According to r2SCAN+rVV10, CoI12Tb7 (R-3, no. 148) has a single-axis rms displacement u_rms (Tb, 0 K) of 0.037 Å, a single-axis rms displacement u_rms (Co, 0 K) of 0.039 Å and a single-axis rms displacement u_rms (I, 0 K) of 0.046 Å.